The recoil ejection of Al from the surface of aluminum (110) (clean starting surface, added chlorine coverage 6.7 nm⁻²) (kick along the outward normal to the Al atom, which has 7 Al-Al and 2 Al-Cl bonds to the surface and lies 2.08 Å below the highest atom, 0.90 nm² cell at 0 K) was studied in r²SCAN, where its mean length of its Al-Al bonds to the surface (before the kick) equals 2.85 Å, its mean length of its Al-Cl bonds to the surface (before the kick) equals 2.44 Å, its Bader charge of the kicked Al (before the kick) equals 0.72 e, its mean Bader charge of the Al bonded to it (before the kick) equals 0.14 e and its mean Bader charge of the Cl bonded to it (before the kick) equals -0.85 e.